{"formula": "GaAu₂NiSc₄", "sg": "R3̄m, no. 166", "xc": "r2SCAN", "V/N [Å^3/atom]": 18.4}
{"formula": "ZnCoBa₂O₂S₂", "sg": "P3m1, no. 156", "case": "biaxial ε∥ = +2.4%, (0001) plane", "xc": "MACE-MPA-0 (machine-learned potential)", "V/N [Å^3/atom]": 22.6}